- BaMnP2O7 in P-1, no. 2, neutral phosphorus-on-manganese antisite, calculated in a cell of 44 atoms: EV93 total spin moment ms of the cell 16 Bohr magnetons, largest local spin magnetic moment μ_spin 4.554 Bohr magnetons